DFT results

When ordered AgAsS1.5Te0.5Se [Cm, #8] is calculated with r²SCAN (remark: doubtful: it includes the strain energy of another functional's geometry), the excess enthalpy over a mechanical mixture of Cm Ag2As2S3Te3 and Cm Ag2As2S3Se3 is -0.992 meV/atom.